Formula & Symmetry & System & Functional & Remark & Static dielectric constant & experiment \\
\hline
antifluorite potassium telluride & - & [001]–[110] shear strain: +3.6% & GGA-PBE & - & 6.3 & - \\
ZnTe & F-43m & +2% biaxial strain in the (111) plane & GGA-PBE & doubtful & 12.8 & unstrained ZnTe (zincblende, F-43m): static permittivity 10.1 (single crystal, clamped) \\
hafnium zirconium titanium oxide (HfZrTi₂O₈) & Cm, no. 8 & - & GGA-PBEsol & - & 20.5 & - \\
Al₄P₃As & Cm, no. 8 & - & GGA-PBE & - & 10.7 & - \\